Calculated properties

1. rhombohedral In3Al2P2Sb3 [R3m, #160], under uniaxial strain of +1.5% in the [1-100] direction: HSE06 cell volume per atom 29.0 Å³/atom
2. monoclinic Cd3ZnO4 (cadmium zinc oxide) [Pm, #6]: SOGGA11 cell volume per atom 16.1 Å³/atom
3. tetragonal intermetallic ZrPd2Au [I4/mmm, #139], pressure: 20 GPa: EAM (force field) cell volume per atom 16.1 Å³/atom
4. Ta2NbGe6 [C222]: PBEsol cell volume per atom 15.8 Å³/atom
5. tetragonal MgZn2O3 (magnesium zinc oxide) [I-4m2, #119]: rigid-ion Morse (force field) cell volume per atom 11.8 Å³/atom
6. trigonal intermetallic Fe2CoIr6 [P-31m, #162], +1.5% (0001) biaxial strain: r2SCAN cell volume per atom 13.8 Å³/atom
7. tetragonal InAl2NP2 [I-4m2, #119]: PBEsol cell volume per atom 17.6 Å³/atom
8. monoclinic Na2CdGeTe2Se2 [C2, #5]: PET-OMAD-S (machine-learned potential) cell volume per atom 27.7 Å³/atom
9. orthorhombic intermetallic TiVNi6 [Cmmm, #65]: PBEsol cell volume per atom 11.0 Å³/atom
10. tetragonal intermetallic BaMgInSn2 [I-4m2, #119]: PBEsol cell volume per atom 29.3 Å³/atom
11. monoclinic Sc2AlIn3Se6 (scandium aluminum indium selenide) [Cm, #8]: BEEF-vdW (remark: doubtful: the cells may differ in a second way, such as a distortion that only some of them made, so their differences needn't come from the stated change) cell volume per atom 26.4 Å³/atom
12. monoclinic Bi2Sb2SeTe5 [C2/m, #12]: SevenNet-0+D3(BJ) (machine-learned potential) cell volume per atom 31.7 Å³/atom
13. tetragonal intermetallic Sc4RuAg3 [P4/mmm, #123]: PET-OMat-S (machine-learned potential) cell volume per atom 19.3 Å³/atom
14. V5Si [Cmmm]: PBEsol cell volume per atom 12.8 Å³/atom
15. Tl3GaO4Cl4 [Fmm2]: rVV10 cell volume per atom 20.4 Å³/atom
16. CdB2SiO6 [R-3]: SCAN+rVV10 cell volume per atom 9.1 Å³/atom
17. rhombohedral intermetallic Pt2NiAl3 [R3m, #160]: PBEsol cell volume per atom 16.3 Å³/atom
18. monoclinic Y2C3N6 [C2/m, #12], -1.5% (001) biaxial strain: HSE06 cell volume per atom 12.4 Å³/atom
19. rhombohedral SnSi9 (tin silicide) [R3m, #160]: r2SCAN cell volume per atom 21.5 Å³/atom
20. tetragonal intermetallic MgLa2Al7 [P-4m2, #115]: r2SCAN cell volume per atom 21.8 Å³/atom
21. triclinic Ga7N3Sb2As2 [P1, #1]: r2SCAN cell volume per atom 18.3 Å³/atom
22. tetragonal Mg4NbS5 (magnesium niobium sulfide) [I4/m, #87]: SG4 cell volume per atom 16.7 Å³/atom
23. trigonal Sc6O (scandium oxide) [P-31m, #162], under uniaxial strain of -4.5% in the [0001] direction: HSE06 cell volume per atom 20.6 Å³/atom
24. orthorhombic GaAl2BAs4 [Pmm2, #25]: r2SCAN cell volume per atom 20.4 Å³/atom
25. MgZnTe2 [P-4m2]: HSE06 cell volume per atom 31.3 Å³/atom
26. Li2AlBSe4 [I-4]: HISS cell volume per atom 20.3 Å³/atom
27. tetragonal intermetallic Co2NiAl [P4/mmm, #123], under uniaxial strain of -3% in the [110] direction: HSE03 cell volume per atom 11.5 Å³/atom
28. monoclinic Sc4AsP2Bi [P2/m, #10]: PET-MAD-S 1.6 (machine-learned potential) cell volume per atom 21.1 Å³/atom
29. tetragonal YHfGe (yttrium hafnium germanide) [P4/nmm, #129]: optB88-vdW cell volume per atom 23.0 Å³/atom
30. rhombohedral Mg2Cd3STe4 [R3m, #160]: rMS-RPBEl cell volume per atom 33.1 Å³/atom
31. rhombohedral V3GaO6 (vanadium gallium oxide) [R3, #146]: HISS cell volume per atom 9.9 Å³/atom
32. wurtzite BeTe: PET-OMat-S (machine-learned potential) cell volume per atom 22.7 Å³/atom